titanium tin selenide TiSn2Se4 (Pbam) by HSE06 => calculated bandgap 0.50 eV
K2(N3)Br (R-3m) by HSE06 => calculated bandgap 5.21 eV
Hf-Tc-Ga compound Hf2TcGa2 (Pbam) by r²SCAN => calculated bandgap 0.00 eV
DyCuBi2 (P4/nmm) by HSE06 (remark: 4f levels left out) => calculated bandgap 0.00 eV
RuCd3Zn4Sn8Sb16 (I-4) by HSE06 => calculated bandgap 0.00 eV
RbNa3Li12Si4O16 (I4/m) by DD-r2SCANH with spin-orbit coupling => calculated bandgap 9.03 eV
half-Heusler yttrium platinum bismuth by HSE06 with spin-orbit coupling => calculated bandgap 0.00 eV
sodium metaniobate (R3c) by r²SCAN => calculated bandgap 3.31 eV; vs measured: NaNbO3 (Pbcm): band gap 3.4 eV (approximate typical value)